[r²SCAN+rVV10] Pb-doped Sr5Ti4O13 (Ruddlesden-Popper phase, 1 Sr replaced per 2 formula units), stress-free, space group P1 (remark: not checked against measurements): mean strontium–ligand distance = 2.720 angstrom, shortest Sr bond length = 2.491 angstrom, effective coordination number of Sr = 10.8, greatest distance of any Sr atom from its ideal site = 0.05 angstrom, mean lead–ligand distance = 2.605 angstrom, shortest Pb bond length = 2.444 angstrom